Simulation summary

Measurements on bulk AlAs (F-43m) find a smallest direct gap of 3.13 eV (Γ point). Within HSE06@PBE, the (11-20) surface of wurtzite AlAs (P63mc) (6.0 Å film) is found to have a calculated smallest valence-to-conduction band gap at the same k-point of 2.012 eV.